Calculated properties

At the DFT (PBEsol) level, the (001) face of scheelite-type ZrGeO4 (7.9 Å thin film) shows an E_vac − E_VBM of 7.53 eV.

At the HSE06@PBE level, the (001) surface of monoclinic ZrO2 [P21/c] (5.2 Å film) shows an E_vac − E_VBM of 8.33 eV.

According to HSE06 hybrid DFT, the (010) face of TiSnO4 [Cmmm] (10.1 Å thin film) has an E_vac − E_VBM of 8.21 eV.

According to r2SCAN meta-GGA, the (100) face of orthorhombic perovskite NaSbO3 (11.0 Å thin film) has an E_vac − E_VBM of 6.48 eV.

At the r2SCAN+rVV10 level, an atomically thin sheet of arsenolamprite (As) (N = 2 layers) shows an E_vac − E_VBM of 4.64 eV.

At the DFT (PBEsol) level, the (11-20) face of CuNbO3 [R-3c] (7.7 Å thin film) shows an E_vac − E_VBM of 5.65 eV.

According to revTPSS, the (001) face of Ba2ZnO3 [C2/c] (18.7 Å thin film) has an E_vac − E_VBM of 4.08 eV.

According to HSEsol, an atomically thin sheet of 2H-SnS2 [P-3m1] (N = 3 layers) has an E_vac − E_VBM of 7.27 eV. When SnS2 (P-3m1) is measured, the ionisation energy is 6.44 eV (single crystal, 300 K, slight surface contamination, possible band bending, XPS).

At the DFT-LDA level, the (100) surface of Sn2ZnO3 [C2/m] (4.4 Å film) shows an E_vac − E_VBM of 4.90 eV.

At the SCAN level, the (10-10) face of Sc2InN3 [P-3m1] (11.1 Å thin film) shows an E_vac − E_VBM of 3.76 eV.

According to vdW-DF-cx, an atomically thin sheet of ordered PtS0.25Se1.75 [Pm] (1 ML) (remark: doubtful) has an E_vac − E_VBM of 5.78 eV.

At the DFT-LDA level, the (11-20) surface of CdZnSeTe [R3m] (8.4 Å film) shows an E_vac − E_VBM of 5.57 eV.